formula; case; functional; remark; E_B(F 1s) (adsorbate-free surface E_vac = 0, calibrated to one experimental line) [eV]
aminated (001)-oriented monoclinic HfO2 with surface densities of 3.8 nm⁻² for bridging NH2 and 3.8 nm⁻² for bridging OH; F atom (bonded to 2 Hf of the surface) of reacted F2 (split into F (on N) and F (on Hf)), coverage 0.95 per nm²; HSE06 ΔSCF on r²SCAN+rVV10 geometries; "its lab check passed, but had no case like this; the surface is metastable, as it has a lower form; other products may be lower"; 689.28